DFT results

When a (311)-oriented MnNi2 surface (Cmmm) is calculated with r2SCAN, the specific surface energy is 2.11 J/m^2. We ran r2SCAN on a (311)-oriented Nb3GaSi surface (Cmmm) and found that its work function Φ is 4.25 eV. When Ba2Ca2As2O (I4/mmm) is calculated with derived from diffusion Monte Carlo on cohesion (with LDA's fixed nodes) and from the RPA on formation and cohesion (on r2SCAN's orbitals), the RPA underestimation of the cohesive energy is 0.19 eV/atom. We ran HSE06 on MgAl2Te4 (I-4) and found that its calculated band gap is 2.93 eV.